According to r2SCAN+rVV10, AlCl3/H/Si0.5Ge0.5(100)-(2×1) with 1 ML H, i.e. one H per surface dimer atom (associative (non-dissociative) adsorption at 0.82 nm⁻²) (remark: one random arrangement of the alloy) has a distortion energy of the surface on adsorption of 0.12 eV, an adsorbate deformation energy of 0.23 eV, an interaction energy of the deformed adsorbate and surface of -1.17 eV, a nonlocal dispersion contribution to the adsorption energy of -0.29 eV, a zero-point vibrational energy difference upon adsorption of 0.02 eV and a highest harmonic vibrational frequency of the adsorbate of 581 cm-1.
At the r2SCAN+rVV10 level, iPrOH adsorbed on Si(100)-(2×1), with one NH2 and one H on each dimer, and every NH2 on the same side of the row (coverage 0.85 per nm², intact) shows a distortion energy of the surface on adsorption of 0.05 eV, an adsorbate deformation energy of 0.02 eV, an interaction energy of the deformed adsorbate and surface of -0.72 eV and a nonlocal dispersion contribution to the adsorption energy of -0.19 eV.